hexagonal Ni2P
functional: RPBE//rev-vdW-DF2
remark: not checked against measurements
harmonic Gibbs free energy of formation at 200 °C from solid Ni and black phosphorus: -0.476 eV per atom
harmonic Gibbs free energy of formation at 300 °C from solid Ni and black phosphorus: -0.479 eV per atom
harmonic Gibbs free energy of formation at 400 °C from solid Ni and black phosphorus: -0.482 eV per atom